Simulation summary

Q: What does GGA-PBE give for cubic molybdenum gallium telluride Mo4GaTe8 in F-43m, cubic (+2% (001) biaxial strain, out-of-plane dimension fixed)?
A: The ⟨dNN⟩ is 2.664 Å, the shortest bond length from Mo to its first coordination sphere is 2.652 Å and the longest Mo bond length in the first coordination shell is 3.096 Å.

Task: estimate the r²SCAN+D3(BJ) result for orthorhombic titanium(III) oxide chloride in Pmmn, orthorhombic (+3% (001) biaxial strain, out-of-plane dimension fixed).
Answer: ⟨dNN⟩ 2.168 Å and longest Ti bond length in the first coordination shell 2.060 Å

Task: estimate the r²SCAN result for hexagonal scandium ruthenium germanide ScRuGe in P-62m, hexagonal (-3.6% (0001) biaxial strain, out-of-plane dimension fixed).
Answer: ⟨dNN⟩ 2.537 Å, shortest bond length from Sc to its first coordination sphere 2.678 Å and longest Sc bond length in the first coordination shell 2.937 Å

Q: What does GGA-PBE give for monoclinic Y2GeSiO7 in Cm, monoclinic (uniaxial [001] strain of +1.5%, laterally clamped)?
A: The ⟨dNN⟩ is 1.801 Å, the shortest bond length from Si to its first coordination sphere is 1.649 Å and the longest Si bond length in the first coordination shell is 1.663 Å.

Task: estimate the GGA-PBE result for orthorhombic iron nickel boride FeNiB in Fmmm, orthorhombic (-3% (010) biaxial strain, out-of-plane dimension fixed).
Answer: ⟨dNN⟩ 2.093 Å, shortest bond length from Ni to its first coordination sphere 2.120 Å and longest Ni bond length in the first coordination shell 2.637 Å

Q: What does GGA-PBEsol give for orthorhombic TaNb3As2Bi2 in Pmm2, orthorhombic (uniaxial [001] strain of +4.5%, laterally clamped)?
A: The ⟨dNN⟩ is 2.722 Å, the shortest bond length from Nb to its first coordination sphere is 2.663 Å and the longest Nb bond length in the first coordination shell is 2.915 Å.

Q: What does r²SCAN give for orthorhombic titanium tungsten oxide TiWO5 in Pmn21, orthorhombic ([010]–[001] shear strain: +6.75%)?
A: The ⟨dNN⟩ is 1.809 Å, the shortest bond length from W to its first coordination sphere is 1.761 Å and the longest W bond length in the first coordination shell is 2.115 Å.

Q: What does GGA-PBEsol give for a free-standing 2D crystal of moly disulfide (constrained to the MoSe2 lattice)?
A: The ⟨dNN⟩ is 2.422 Å, the z_max − z_min of the atomic positions is 3.036 Å and the average S-site bond length (3 nearest neighbors) is 2.422 Å.

Task: estimate the GGA-PBEsol result for tetragonal indium lead selenide InPbSe2 in P4/mmm, tetragonal (constrained to the InPbS2 lattice).
Answer: ⟨dNN⟩ 2.876 Å and average Se-site bond length (6 nearest neighbors) 2.879 Å

Q: What does GGA-PBE give for Ga7AlN8 in Cm (-1.5% uniaxial strain along [010], other dimensions held)?
A: The ⟨dNN⟩ is 1.936 Å, the shortest bond length from N to its first coordination sphere is 1.899 Å and the longest N bond length in the first coordination shell is 1.974 Å.

Task: estimate the GGA-PBEsol result for a free-standing 2D crystal of Sn3S5Se.
Answer: ⟨dNN⟩ 2.582 Å, z_max − z_min of the atomic positions 3.125 Å, unit-cell parameter a 3.673 Å, lattice parameter b 19.07 Å and average Sn-site bond length (6 nearest neighbors) 2.593 Å

Task: estimate the GGA-PBEsol result for orthorhombic lithium nickel carbide Li3NiC4 in Immm, orthorhombic (constrained to the Sc3NiC4 lattice).
Answer: ⟨dNN⟩ 1.782 Å and mean first-shell distance at the Li site 2.378 Å

Q: What does GGA-PBE give for Co2SbAsS2 in P21 (+1.6% biaxial strain in the (001) plane, other dimensions held)?
A: The ⟨dNN⟩ is 2.358 Å, the shortest bond length from As to its first coordination sphere is 2.401 Å and the longest As bond length in the first coordination shell is 2.444 Å.

Task: estimate the GGA-PBE result for a free-standing 2D crystal of NbSSe (uniaxial strain of +1.5% in the sheet plane, transverse to the shortest primitive vector, no Poisson relaxation).
Answer: ⟨dNN⟩ 2.529 Å, z_max − z_min of the atomic positions 3.215 Å, shortest bond length from Nb to its first coordination sphere 2.480 Å and longest Nb bond length in the first coordination shell 2.637 Å

Q: What does PBE+D3(BJ) give for beta-GaSe in P63/mmc (+2% biaxial strain in the (0001) plane, other dimensions held)?
A: The ⟨dNN⟩ is 2.476 Å, the shortest bond length from Ga to its first coordination sphere is 2.451 Å and the longest Ga bond length in the first coordination shell is 2.500 Å.

Task: estimate the r²SCAN result for orthorhombic lanthanum aluminium oxide in Imma, orthorhombic (+3.6% (001) biaxial strain, out-of-plane dimension fixed).
Answer: ⟨dNN⟩ 2.052 Å, shortest bond length from O to its first coordination sphere 1.940 Å and longest O bond length in the first coordination shell 1.975 Å